Simulation summary

- MnThTe3 [Cmcm]: hybrid DFT (HSE06) computed E_gap 0.68 eV
- Er3Pd7P4 [C2/m]: DFT (r2SCAN) Pd–P nearest-neighbor distance 2.42 Å, Er–P nearest-neighbor distance 2.91 Å
- C₈H₁₄O₁₂Sr₂ [P2₁/c, #14]: r²SCAN+rVV10 energy above the convex hull 71 meV per atom, cohesive energy 4.86 eV/atom, mass density 2.35 g cm⁻³
- Chevrel-phase SrMo₆Se₈: DFT (r2SCAN) mean Bader charge on strontium atoms 1.56 e, mean Bader charge on molybdenum atoms 0.85 e, mean Bader charge on selenium atoms -0.83 e